Crystal; Space group; System; Method; Enthalpy of solution of Cu [eV]; Dissolution energy of copper at saturation [eV]; Change in crystal volume on incorporating a single copper impurity [Å^3]; ΔH_sol(saturation) − ΔH_sol(elemental reference) [eV]
orthorhombic Ti2GeSi3; Pmmn, #59; dilute limit of Cu doping; DFT-r2SCAN; -0.18; -0.06; -2.9; 0.12
bcc elemental tantalum; -; dilute limit of Cu doping; DFT-r2SCAN; 0.74; 0.74; -5.7; 0.00
orthorhombic Nb4GaC2; Cmcm, #63; dilute limit of Cu doping; DFT-r2SCAN; 0.35; 0.35; -1.7; 0.00
rhombohedral Ta2W4Mo; R-3m, #166; dilute limit of Cu doping; DFT-r2SCAN; 1.70; 1.70; -2.0; 0.00
orthorhombic HfTa5Mo6; Immm, #71; dilute limit of Cu doping; DFT-r2SCAN; 0.16; 0.98; -2.3; 0.83
monoclinic HfTiC; C2/m, #12; dilute limit of Cu doping; DFT-r2SCAN; 2.28; 2.66; 9.1; 0.39
tetragonal TaVW; P4/nmm, #129; dilute limit of Cu doping; DFT-r2SCAN; 0.47; 0.47; -3.2; 0.00
ScHf6N; C2/c; dilute Cu solute; DFT-r2SCAN; 0.88; 1.38; -9.9; 0.50
W7Mo; R-3m; dilute Cu solute; DFT-r2SCAN; 1.41; 1.41; -3.0; 0.00
hexagonal HfVB4; P6/mmm, #191; dilute limit of Cu doping; DFT-r2SCAN; 0.75; 0.75; -2.8; 0.00
Ti4AgC3; P63/mmc; dilute Cu solute; DFT-r2SCAN; 0.41; 0.44; -3.5; 0.04
Co6Si2B; P-62m; dilute Cu solute; DFT-r2SCAN; 0.43; 0.43; 0.9; 0.00
monoclinic FeCo6; C2/m, #12; dilute limit of Cu doping; DFT-r2SCAN; 0.37; 0.37; -0.2; 0.00
Hf8C4N; R-3m; dilute Cu solute; DFT-r2SCAN; 1.67; 2.20; 9.8; 0.54